- α-cristobalite SiO2(101) slab bearing 4.9 single silanols (≡Si-OH) per square nanometer of surface, band of the bend of OH bonded to Si (mixed with the Si-O stretch of OH bonded to Si; motion of the slab's own bonds; the lower in wavenumber of 2 such; one mode per cell) at the reacting site before the step Hf-O-H* + SiMe3(NMe2) → Hf-O-SiMe3* + HNMe2 (earlier: HfCl4 binds at O-H and loses Cl as HCl, then H2O replaces the grafted group's Cl with OH, releasing HCl (three times)), A_cell = 1.6 nm²: rev-vdW-DF2 (remark: such values missed their lab check in r2SCAN+rVV10) harmonic vibrational frequency 975 1/cm